r2SCAN+rVV10 run on monoclinic NaCeBrCl4 [C2/m] finished: cell volume per atom = 31.7 Å3/atom
r²SCAN run on Ba2LaCu3O7 [P4mm] finished: formation enthalpy = -1.98 eV atom⁻¹
r²SCAN run on tetragonal V2WMn [P4/mmm] finished: interband contribution to ε2 at 0.5 eV = 54, interband contribution to ε2 at 0.75 eV = 39, interband contribution to ε2 at 1 eV = 36, interband contribution to ε2 at 1.25 eV = 37, interband contribution to ε2 at 1.5 eV = 40, interband contribution to ε2 at 2 eV = 29
r2SCAN+U run on Ca3Mg2V3O12 [I41/acd] finished: bulk modulus K = 117 GPa
r2SCAN+rVV10 run on SrAgTeI [R-3m] finished: energy above hull (E_hull) = 21 meV per atom, energy of cohesion = 3.52 eV atom⁻¹, theoretical density = 5.36 g/cm3, SOC-corrected formation energy = -1.236 eV atom⁻¹
r²SCAN run on orthorhombic Ca3CoN3 [Cmcm] finished: cell volume per atom = 15.0 Å3/atom
r²SCAN run on tetragonal Fe2PtCu [P4/mmm] finished: total DOS at the Fermi energy calculated with SOC = 0.54 per eV per atom, atomisation energy per atom including spin-orbit effects = 4.72 eV atom⁻¹
r²SCAN run on hexagonal Cu7P12S9Cl7 [P6_3mc] finished: calculated Eg (direct) = 1.91 eV